Computed values

Q: What does DFT (r2SCAN) give for LaMgMnGe2 (I-4m2)?
A: The plasma frequency ωp is 3.20 eV, the root-mean-square Fermi velocity is 5.41 ×10⁵ m/s, the product of resistivity and mean free path is 27.5 ×10⁻¹⁶ Ω m², the min. plasma freq. is 2.81 eV, the maximum plasma frequency is 3.85 eV and the resistivity × MFP along the best axis is 18.8 ×10⁻¹⁶ Ω m².

Q: What does r2SCAN+rVV10 give for La₃GdO (Pm-3m, No. 221)?
A: The volume dependence of the magnetic moment, ∂ln m/∂ln V is 0.58 and the K is 50.0 GPa.

Task: estimate the DFT (r2SCAN) result for VMnCo₄Si₂ (R-3m, No. 166).
Answer: V atomic magnetic moment μ(V) 0.36 Bohr magnetons and Mn atomic magnetic moment μ(Mn) 3.27 Bohr magnetons

Task: estimate the DFT (r2SCAN) result for Sr5ZrTi4O15 (Cmmm).
Answer: conduction-band effective mass along c 0.64 m₀, electron effective mass along the a axis 1.2 m₀ and electron m* (∥ b) 1.3 m₀

Q: What does hybrid DFT (HSE06) give for La2BiNiO6 (P21/c)?
A: The max. abs. magnetic moment per Ni atom (within atomic spheres) is 1.65 Bohr magnetons and the max. abs. magnetic moment per Bi atom (within atomic spheres) is 0.12 Bohr magnetons.

Q: What does r2SCAN+rVV10 give for C₁₆H₁₂Mn₃N₂O₁₆ (P-1, No. 2)?
A: The AFM–PM transition temperature TN is 13 K, the magnetic ordering temperature in the mean-field approximation is 23 K, the θCW is -26 K, the total magnon bandwidth W_mag is 2.8 meV, the maximum magnon velocity is 1.4 km/s and the lowest spin-wave speed c_min is 0.46 km/s.

Q: What does hybrid DFT (HSE06) give for Co₄NiPt (Pmmm, No. 47)?
A: The calculated band-gap energy is 0.00 eV.

Q: What does DFT (r2SCAN) give for Ag₂Au₂Ga (Cmcm, No. 63)?
A: The color coordinate L* is 89, the CIELAB a* (+ red, − green) is 1, the b* (CIELAB color) is 8 and the chroma C* is 8.

Task: estimate the r2SCAN+U+rVV10 result for Mn₂Sb₃O₅I₃ (P-1, No. 2).
Answer: electron band mass 1.10 m₀

Task: estimate the r2SCAN+rVV10 result for RbLi₂ScSb₂ (P-3m1, No. 164).
Answer: hull distance 37 meV/atom, cohesion energy 3.13 eV atom⁻¹, crystal density 4.03 g cm⁻³ and formation energy with SOC -0.819 eV atom⁻¹

Task: estimate the r2SCAN+rVV10 result for Y8SbTe4Se3 (R-3m).
Answer: mean Bader effective charge QB of Y 1.65 e, mean Bader effective charge QB of Sb -1.96 e, mean Bader effective charge QB of Te -1.49 e and mean Bader effective charge QB of Se -1.78 e

Q: What does DFT (r2SCAN) give for Sc₃Ni₄As₄ (Immm, No. 71)?
A: The ρλ along the worst axis is 37.9 ×10⁻¹⁶ Ω m².